## Al3ZnMg2Sb3Te3 (space group Cm, #8)
PBEsol+D3(BJ) results
remark: doubtful: it includes the strain energy of another functional's geometry
enthalpy of mixing ΔH_mix from the R3m end members ZnAlSbTe and MgAlSbTe: 2.558 meV/atom